First-principles data

Calculations on a Cl atom (in Cl3H2Hf2O3; bonded to Hf; accepting an H bond from O; one of 3 alike) of the adsorbed product of the step Hf-O-H* + HfCl4 → Hf-O-HfCl3* + HCl (earlier: HfCl4 binds at O-H and loses Cl as HCl, then H2O replaces the grafted group's Cl with OH, releasing HCl (three times)) on α-cristobalite SiO2(101) with 4.9 single silanols per nm² (coverage 0.61 per nm²) with HSE06 ΔSCF on r2SCAN+rVV10 geometries (remark: its lab check passed, but had no case like this; the product may have lower forms) yield a BE(Cl 2p3/2) relative to E_vac of the surface prior to adsorption (single-line experimental calibration) of 204.72 eV.
With r2SCAN ΔSCF on r2SCAN+rVV10 geometries, we obtain for a Cl atom (bonded to Ta, and to Ir of the surface; one of 2 alike) of intact adsorbed TaCl5 on Ir(111)-(2×2) with 0.25 ML of O in fcc sites (0.98 nm⁻² coverage) (remark: its lab check passed, but had no case like this; at best metastable, as a reacted form is lower; a bond of the surface opens) a Cl 2p3/2 binding energy (referenced to the Fermi level, calibrated to one measured line) of 197.85 eV.
With HSE06 ΔSCF on r2SCAN+rVV10 geometries, we obtain for a Cl atom (bonded to Ga of the surface) of reacted SiHCl3 (split into Cl2HSi (on O) and Cl (on Ga)) on amorphous InGaZnO4 with 6.9 OH per nm² (coverage 0.86 per nm²) (remark: its lab check passed, but had no case like this; one small patch, and a learned potential made the glass; the surface is metastable, as it has a lower form; other products may be lower) a BE(Cl 2p3/2) relative to E_vac of the surface prior to adsorption (single-line experimental calibration) of 203.56 eV.
Calculations on a Cl atom (in Cl4H5HfN3Ta; bonded to Ta; Cl-Ta 2.40 Å) of the adsorbed product of the step Hf-N-H* + TaCl5 → Hf-N-TaCl4* + HCl (earlier: HfCl4 binds at N-H and loses Cl as HCl, then NH3 replaces the grafted group's Cl with NH2, releasing HCl (three times)) on β-Si3N4 (0001) facet functionalized with NH2 at 6.0/nm² and NH at 6.0/nm² (0.67 nm⁻² coverage) with HSE06 ΔSCF on r2SCAN+rVV10 geometries (remark: its lab check passed, but had no case like this; the product may have lower forms) yield a BE(Cl 2p3/2) relative to E_vac of the surface prior to adsorption (single-line experimental calibration) of 201.26 eV.